DFT results

| compound | space group | theory | result |
|---|---|---|---|
| As3CdKO6 | R3 | G0W0@r²SCAN | smallest vertical quasi-particle gap at the G₀W₀ level with an r²SCAN reference 5.28 eV; difference between the direct and fundamental band gaps (G0W0 from r2SCAN) 0.09 eV |
| BaO3Sb | R-3 | r²SCAN+rVV10 | formation energy per atom -2.28 eV/atom |